formula & system & method & remark & result \\
\hline
clean, 2×1-reconstructed (001) face of silicon & band of the Si-O stretch of OH bonded to Si (mixed with the motion of the slab's own bonds; bend of OH bonded to Si; one mode per cell) at the reacting site after the step H2O(g) → OH* + H* (at the two atoms of one dimer (bare Si and bare Si)), 2.4 nm² supercell & r²SCAN+rVV10 & the product may have lower forms & harmonic wavenumber 883 cm-1; harmonic wavenumber with D in place of H 843 cm-1 \\
initially bare TiN(100), then modified (N replaced by 2 O: 1.4 per nm²) & recoil ejection of TiO from the surface, kick along the outward normal to the group TiO as a whole with ligands that it shared with its neighbours, which has 4 Ti-N and 4 O-Ti bonds to the surface and whose Ti lies 2.24 Å below the highest atom, 0.71 nm² cell at 0 K, one trajectory after a recoil of 12.45 eV & r²SCAN molecular dynamics & - & rise of the TiO (at 8.82 fs) 0.53 Å; rise of the TiO (at 18.4 fs) 1.04 Å; rise of the TiO (at 29.06 fs) 1.53 Å; rise of the TiO (at 42.02 fs) 2.00 Å; rise of the TiO (at 60.04 fs) 2.53 Å; rise of the TiO (at 82.49 fs) 3.04 Å \\
6-atom Mn cluster on the Ta(110) surface & most stable structure located, not reacted with the substrate & PBEsol & the same calculation in r2SCAN+rVV10 missed its lab check; its magnetic state differs between methods & binding energy per atom against isolated adatoms (positive if bound) 0.29 eV; energy to detach one atom as an isolated adatom 0.55 eV; binding energy per atom against free atoms (positive if bound) 4.10 eV; energy to split into adsorbed clusters of 4 and 2 atoms 0.79 eV; energy to split into adsorbed clusters of 3 and 3 atoms 0.73 eV \\
cubic diamond (C) & aluminum–oxygen defect pair (AlC–OC), defect charge -2, electron spin 1/2, point symmetry ~C1 & HSE06 & - & net spin on all the Al atoms 0.01 electrons; net spin on all the C atoms 0.88 electrons; net spin on all the O atoms 0.12 electrons \\